With LDA, we obtain for a freestanding sheet of P a conduction band minimum below the vacuum level of 4.6 eV.
Calculations on a freestanding sheet of BP with GGA-PBEsol yield a conduction band minimum below the vacuum level of 4.3 eV.